Pb<sub>2</sub>CdSeTe<sub>2</sub>(100) (C2/m, #12), 13.0 Å film by HISS → ionization energy 5.15 eV
Zn<sub>2</sub>Mo<sub>3</sub>O<sub>8</sub> (P6<sub>3</sub>mc, #186), tin-for-zinc substitution (SnZn) (4-fold site), 1 in 4 by r2SCAN+rVV10 (remark: doubtful: this method may have relaxed the cell to another structure than the given one) → theoretical largest gap near E<sub>F</sub> 0.617 eV, theoretical energy gap between occupied and unoccupied states 0.000 eV [observed: undoped Zn2Mo3O8 (P63mc): band gap = 1.9 eV]
TaPtGe (P2<sub>1</sub>/m, #11) by GGA-PBEsol → near-Fermi-level density of states (DOS, window half-width ≈ 0.4 eV) 0.370 states/eV per atom, G<sub>VRH</sub> 78.62 GPa, Hill Young's modulus E<sub>H</sub> 208.5 GPa, Poisson's ratio (Voigt–Reuss–Hill average) 0.326, polycrystalline longitudinal elastic wave velocity v<sub>l</sub> 4.417 km s⁻¹, transverse sound velocity v<sub>t</sub> of the polycrystalline aggregate 2.245 km s⁻¹
MoFe4 (I4/mmm) by PBEsol+DMFT → long-time d-shell moment in the paramagnet (maximum over sites) 1.969 Bohr magnetons, maximum instantaneous local moment of a d shell 2.455 Bohr magnetons
Ga<sub>6</sub>AlN<sub>7</sub> (Cm, #8), neutral gallium-on-nitrogen antisite (GaN) (site 2 of 7), 28-atom cell, from the pure elements by HSE (remark: doubtful: it includes the strain energy of another functional's geometry) → defect formation enthalpy ΔH<sub>f</sub> 7.33 eV
HfNb<sub>2</sub>WN<sub>4</sub> (P-6m2, #187) by r²SCAN → near-Fermi-level density of states (DOS, window half-width ≈ 0.2 eV) 0.380 states/eV per atom
Nb<sub>2</sub>NiAs(010) (P2<sub>1</sub>/m, #11), 3.6 Å film by r²SCAN → near-Fermi-level density of states (DOS, window half-width ≈ 0.2 eV) 0.831 states/eV per atom
Fe2Si3Ge5As3P5 (P1) by r2SCAN+rVV10 → median photon energy hν for optical transitions 3.715 eV
scheelite-type ZrGeO<sub>4</sub> by B3LYP → theoretical largest gap near E<sub>F</sub> 5.945 eV, theoretical energy gap between occupied and unoccupied states 5.945 eV
MgCu<sub>2</sub>O<sub>4</sub> (Imma, #74), neutral vacant oxygen site (VO) (next to 3 Cu and 1 Mg), 28-atom cell, from the pure elements by GGA-PBEsol → defect formation enthalpy ΔH<sub>f</sub> 0.41 eV
B1 MgSe by r²SCAN → volume per atom 20.4 A^3/atom
CsYMnBr<sub>6</sub>(11-20) (P312, #149), 7.0 Å film by r²SCAN → ionization energy 7.04 eV
LaIrSbO<sub>6</sub> (P312, #149), neutral fluorine in an interstitial position (F<sub>i</sub>), 27-atom cell by r²SCAN → maximum host-atom displacement 0.752 Å
ordered In<sub>0.375</sub>Ga<sub>0.375</sub>Al<sub>0.25</sub>Sb (Cm, #8), germanium-for-gallium substitution (GeGa) (site 1 of 3), 1 in 9 by SCAN+rVV10 (remark: doubtful: it includes the strain energy of another functional's geometry) → ΔE<sub>sub</sub> 0.82 eV
KTiS2 (R3m), neutral K vacancy, 28-atom cell by r²SCAN → near-Fermi-level density of states (DOS, window half-width ≈ 0.4 eV) 0.660 states/eV per atom
WC-type HfS(11-20) (P-6m2, #187), 6.7 Å film by r²SCAN → average nearest-neighbour interatomic distance 2.525 Å, slab thickness d between the centres of the outermost atoms 5.417 Å, smallest interatomic separation 2.494 Å
Hf2VSnS8 (P2/m), neutral Hf vacancy, 36-atom cell by r2SCAN+D3(BJ) → average outward relaxation of the first-neighbor shell around the defect 0.005 Å, maximum host-atom displacement 0.474 Å
Ga<sub>3</sub>AlBAs<sub>5</sub>(010) (Cm, #8), 3.9 Å film by mBEEF (remark: doubtful: it includes the strain energy of another functional's geometry) → surface energy 0.51 J/m^2
GeSiN<sub>2</sub>O (Pc, #7), sulfur-for-nitrogen substitution (SN) (site 1 of 4), 1 in 16 by GGA-PBEsol → total spin moment m<sub>s</sub> of the cell 0.917 Bohr magnetons, largest atomic spin magnetic moment 0.165 Bohr magnetons
Zr<sub>3</sub>VN<sub>4</sub> (Pm-3m, #221) by RPA@PBEsol (remark: not the ground state; doubtful: it includes the strain energy of another functional's geometry) → formation energy per atom -1.58 eV per atom
Ag<sub>3</sub>Al(100) (C2/m, #12), 6.0 Å film by LDA → near-Fermi-level density of states (DOS, window half-width ≈ 0.2 eV) 0.344 states/eV per atom
ordered Cd<sub>0.25</sub>Zn<sub>0.625</sub>Hg<sub>0.125</sub>S<sub>0.25</sub>Te<sub>0.75</sub> (Amm2, #38) by TPSSh (remark: doubtful: it includes the strain energy of another functional's geometry) → alloy formation enthalpy from the Pmm2 parent compounds CdHg<sub>3</sub>STe<sub>3</sub> and CdZn<sub>3</sub>STe<sub>3</sub> 1.912 meV per atom
Ge2STe (P21/m) by LAK → theoretical bandgap 0.53 eV
CoNi<sub>5</sub> (P-6m2, #187) by r²SCAN → C<sub>13</sub> 122.5 GPa, C<sub>33</sub> 388.6 GPa, C<sub>44</sub> 71.42 GPa, largest atomic spin magnetic moment 1.984 Bohr magnetons, Poisson's ratio (Voigt–Reuss–Hill average) 0.307, polycrystalline longitudinal elastic wave velocity v<sub>l</sub> 6.139 km s⁻¹
Ti<sub>6</sub>RhCu (I4/mmm, #139) by GGA-PBEsol → formation energy per atom -0.25 eV per atom
CdGePAs (Cc), (010) surface, 12.4 Å film by GGA-PBEsol → ionization energy 5.17 eV
FeRh<sub>2</sub>Se<sub>4</sub> (P-1, #2) by r2SCAN+rVV10 → largest atomic spin magnetic moment 3.299 Bohr magnetons
Zr3AlN2 (P63/mmc), Nb substituting for Zr (6-fold site), 1 in 24 by GGA-PBEsol → ΔE<sub>sub</sub> 1.45 eV
Y<sub>3</sub>Sc<sub>4</sub>N<sub>7</sub> (I4mm, #107), zirconium-for-scandium substitution (ZrSc) (site 1 of 4), 12.5% Zr by HSE → theoretical largest gap near E<sub>F</sub> 0.347 eV, theoretical energy gap between occupied and unoccupied states 0.000 eV
Cs<sub>2</sub>TaOCl<sub>5</sub> (I4mm, #107), neutral vacant cesium site (VCs), 36-atom cell by rev-vdW-DF2 → total spin moment m<sub>s</sub> of the cell 0.989 Bohr magnetons, largest atomic spin magnetic moment 0.155 Bohr magnetons
Sc<sub>3</sub>FeSi<sub>3</sub> (C2/m, #12), tantalum-for-scandium substitution (TaSc) (10-fold site), 1 in 18 by OFR2 (remark: doubtful: it includes the strain energy of another functional's geometry) → ΔE<sub>sub</sub> 0.78 eV
Hf5MnSb2 (I4/mcm) by SevenNet-l3i5 (machine-learned potential) → volume per atom 20.9 A^3/atom